Computed values

Within SevenNet-l3i5 (machine-learned potential), AuCuSnBi [P3m1] (-1% biaxial strain in the (11-20) plane) (remark: without LO-TO splitting) is found to have a highest phonon wavenumber at q = 0 (without LO–TO splitting) of 159 cm-1.
Ga₄Sb₃P [P4̄3m, #215] was studied in PBEsol (remark: without LO-TO splitting), where its highest phonon wavenumber at q = 0 (without LO–TO splitting) equals 306 cm-1.